Calculated properties

When B3NbRh in Cmcm, No. 63 is calculated with r2SCAN meta-GGA, the shear modulus is 178 GPa, the Young's modulus is 447 GPa, the lateral contraction ratio ν is 0.25, the ρ_calc is 8.05 g/cm^3, the bulk modulus (K) is 304 GPa and the A^U is 0.04. When EuCrOsO6 in P-31c is calculated with HSE06 hybrid DFT, the calculated bandgap energy is 0.5 eV. When CaO6Pb2Te in P21/c, No. 14 is calculated with r2SCAN meta-GGA, the energy separation between the two highest valence bands is 0.00 eV. When AuCuGaSc in F-43m, No. 216 is calculated with r2SCAN meta-GGA, the spectral reflectance R(λ) at 450 nm is 46 %, the spectral reflectance R(λ) at 550 nm is 60 %, the spectral reflectance R(λ) at 633 nm is 69 % and the spectral reflectance R(λ) at 650 nm is 68 %. We ran r2SCAN meta-GGA on Al2Ta2Ti3 in R-3m, No. 166 and found that its plasma frequency ωp is 1.86 eV, its √⟨v_F²⟩ is 1.58 ×10⁵ m/s, its λ × ρ0 is 25.6 ×10⁻¹⁶ Ω m², its ωp,min is 1.56 eV, its largest intraband plasma frequency is 1.99 eV and its ρ0λ along the best axis is 23.5 ×10⁻¹⁶ Ω m². When ordered SrTe0.5Se0.5 in P4/mmm, No. 123 is calculated with r2SCAN + spin-orbit coupling, the valence-band spin splitting is 0.00 meV, the α (VB spin splitting) is 0.00 eV Å, the conduction-band spin splitting is 0.00 meV and the k-linear conduction-band spin-splitting coefficient is 0.00 eV Å. When AgBaF6Zn in C2, No. 5 is calculated with r2SCAN meta-GGA, the electron density-of-states effective mass is 9.7 m_0, the effective density of states in the conduction band at 300 K is 7.6e+20 cm⁻³, the E(next same-spin CB) − E(lowest CB) is 3.59 eV, the energy separation to the opposite-spin conduction band minimum is 3.43 eV, the mh is 17 m_0 and the valence band DOS mass is 8.9 m_0. We ran r2SCAN meta-GGA on Na2B2S5 in Pnma and found that its stiffness matrix element C44 is 3.3 GPa, its stiffness matrix element C55 is 17.1 GPa and its stiffness matrix element C66 is 3.0 GPa.